At the transition-state theory on r2SCAN+rVV10 with PBEsol's prefactor level, an isolated Zr adatom at a close-packed step edge of Rh(100) (remark: this method missed its lab check on barriers; the program warned about an electronic state; the slab's magnetism may be an artefact; the prefactor is assumed, and may be tenfold off) shows a push-out rate per path for descending the step at 25 °C of 0.0028 s⁻¹, a push-out rate per path for descending the step at 100 °C of 2.7 s⁻¹, a push-out rate per path for descending the step at 250 °C of 6900 s⁻¹ and a push-out rate per path for descending the step at 400 °C of 540000 s⁻¹.

At the transition-state theory on r2SCAN+rVV10 level, an isolated Pd atom adsorbed at the B-type ledge of Al(111) (triangular microfacet geometry) (remark: this method missed its lab check on barriers; the adatom is metastable, as it's lower once it enters or rearranges the surface; the prefactor is assumed, and may be tenfold off; only a scale, as the barrier is under 3 kT) shows a push-out rate per path for descending the step at 25 °C of 1.8e+11 s⁻¹, a push-out rate per path for descending the step at 100 °C of 2.8e+11 s⁻¹, a push-out rate per path for descending the step at 250 °C of 4.8e+11 s⁻¹ and a push-out rate per path for descending the step at 400 °C of 6.5e+11 s⁻¹.

According to transition-state theory on PBEsol with r2SCAN+rVV10's prefactor, a single Cr adatom at a B step (with a triangular microfacet) of Ag(111) (remark: the same calculation in r2SCAN+rVV10 missed its lab check on barriers; the prefactor is assumed, and may be tenfold off; only a scale, as the barrier is under 3 kT) has a push-out rate per path for descending the step at 400 °C of 9.9e+10 s⁻¹.

At the transition-state theory on RPBE with PBEsol's prefactor level, an isolated Mn atom adsorbed at the B-type ledge of Pd(111) (triangular microfacet geometry) (remark: the same calculation in r2SCAN+rVV10 missed its lab check on barriers; the slab's magnetism may be an artefact; the prefactor is assumed, and may be tenfold off) shows a push-out rate per path for descending the step at 25 °C of 2.2e+09 s⁻¹, a push-out rate per path for descending the step at 100 °C of 8.8e+09 s⁻¹, a push-out rate per path for descending the step at 250 °C of 4.4e+10 s⁻¹ and a push-out rate per path for descending the step at 400 °C of 1.1e+11 s⁻¹.

At the transition-state theory on RPBE with PBEsol's prefactor level, an isolated Sn atom adsorbed at the B-type ledge of Pt(111) (triangular microfacet geometry) (remark: the same calculation in r2SCAN+rVV10 missed its lab check on barriers; the program warned about an electronic state; the prefactor is assumed, and may be tenfold off) shows a push-out rate per path for descending the step at 25 °C of 2.1 s⁻¹, a push-out rate per path for descending the step at 100 °C of 530 s⁻¹, a push-out rate per path for descending the step at 250 °C of 290000 s⁻¹ and a push-out rate per path for descending the step at 400 °C of 9.4e+06 s⁻¹.

At the transition-state theory on RPBE with r2SCAN+rVV10's prefactor level, a single Cu adatom at an A step (with a square microfacet) of Re(0001) (remark: the same calculation in r2SCAN+rVV10 missed its lab check on barriers; the prefactor is assumed, and may be tenfold off) shows a push-out rate per path for descending the step at 25 °C of 0.0018 s⁻¹, a push-out rate per path for descending the step at 100 °C of 2.0 s⁻¹, a push-out rate per path for descending the step at 250 °C of 5700 s⁻¹ and a push-out rate per path for descending the step at 400 °C of 470000 s⁻¹.

According to transition-state theory on r2SCAN+rVV10, a single molybdenum adatom at an A-type step, with its square microfacet, on Mg(0001) (remark: this method missed its lab check on barriers; the adatom is metastable, as it's lower once it enters or rearranges the surface; the prefactor is assumed, and may be tenfold off; only a scale, as the barrier is under 3 kT) has a push-out rate per path for descending the step at 25 °C of 5.1e+11 s⁻¹, a push-out rate per path for descending the step at 100 °C of 7e+11 s⁻¹, a push-out rate per path for descending the step at 250 °C of 1e+12 s⁻¹ and a push-out rate per path for descending the step at 400 °C of 1.2e+12 s⁻¹.

According to transition-state theory on RPBE with r2SCAN+rVV10's prefactor, a single molybdenum adatom at an A-type step, with its square microfacet, on Au(111) (remark: the same calculation in r2SCAN+rVV10 missed its lab check on barriers; the adatom is metastable, as it's lower once it enters or rearranges the surface; the prefactor is assumed, and may be tenfold off; only a scale, as the barrier is under 3 kT) has a push-out rate per path for descending the step at 25 °C of 1.3e+12 s⁻¹, a push-out rate per path for descending the step at 100 °C of 1.3e+12 s⁻¹, a push-out rate per path for descending the step at 250 °C of 1.3e+12 s⁻¹ and a push-out rate per path for descending the step at 400 °C of 1.3e+12 s⁻¹.

At the transition-state theory on RPBE with r2SCAN+rVV10's prefactor level, an isolated Co adatom at a close-packed step edge of Mo(110) (remark: the same calculation in r2SCAN+rVV10 missed its lab check on barriers; functionals disagree on its spin; the prefactor is assumed, and may be tenfold off) shows a push-out rate per path for descending the step at 25 °C of 0.0019 s⁻¹, a push-out rate per path for descending the step at 100 °C of 2.1 s⁻¹, a push-out rate per path for descending the step at 250 °C of 6000 s⁻¹ and a push-out rate per path for descending the step at 400 °C of 500000 s⁻¹.

At the transition-state theory on PBEsol with r2SCAN+rVV10's prefactor level, an isolated Ta atom adsorbed at the B-type ledge of Os(0001) (triangular microfacet geometry) (remark: the same calculation in r2SCAN+rVV10 missed its lab check on barriers; the prefactor is assumed, and may be tenfold off) shows a push-out rate per path for descending the step at 25 °C of 5.9e-08 s⁻¹, a push-out rate per path for descending the step at 100 °C of 0.00051 s⁻¹, a push-out rate per path for descending the step at 250 °C of 16 s⁻¹ and a push-out rate per path for descending the step at 400 °C of 4800 s⁻¹.

According to transition-state theory on RPBE with PBEsol's prefactor, a single copper adatom at an A-type step, with its square microfacet, on Zr(0001) (remark: the same calculation in r2SCAN+rVV10 missed its lab check on barriers; the program warned about an electronic state; the slab's magnetism may be an artefact; the prefactor is assumed, and may be tenfold off) has a push-out rate per path for descending the step at 25 °C of 110000 s⁻¹, a push-out rate per path for descending the step at 100 °C of 3.1e+06 s⁻¹, a push-out rate per path for descending the step at 250 °C of 1.4e+08 s⁻¹ and a push-out rate per path for descending the step at 400 °C of 1.2e+09 s⁻¹.

At the transition-state theory on PBEsol with r2SCAN+rVV10's prefactor level, an isolated Cr adatom at a close-packed step edge of Cu(100) (remark: the same calculation in r2SCAN+rVV10 missed its lab check on barriers; the prefactor is assumed, and may be tenfold off) shows a push-out rate per path for descending the step at 25 °C of 340 s⁻¹, a push-out rate per path for descending the step at 100 °C of 34000 s⁻¹, a push-out rate per path for descending the step at 250 °C of 6.6e+06 s⁻¹ and a push-out rate per path for descending the step at 400 °C of 1.2e+08 s⁻¹.